cubic Laves phase YbCo2, under biaxial strain of +2% in the (001) plane / PBEsol / electronic DOS in a window of about ±0.2 eV centered on the Fermi energy 1.855 states/eV per atom / spin polarization near the Fermi level -78.61 % / largest local magnetic moment (spin contribution) 1.379 Bohr magnetons / strain energy per atom 4.638 meV per atom / average in-plane stress (tensile positive) 2.666 GPa
SrCuSi [P4/nmm], on the lattice of SrIrSi / r2SCAN / bulk resistivity at room temperature 40 micro-ohm cm
SnPb3S3Se [No. 8] / PET-OMat-S (machine-learned potential) (remark: doubtful: the cell and its end members may not have kept one structure) / E_mix (ref. Pb4S3Se and Sn4S3Se, both C2/m) 3.204 meV per atom
IrPdCuGa [No. 216] / WC / electronic DOS in a window of about ±0.2 eV centered on the Fermi energy 0.361 states/eV per atom / mean magnitude of the group velocity on the Fermi surface 5.561 10⁵ m/s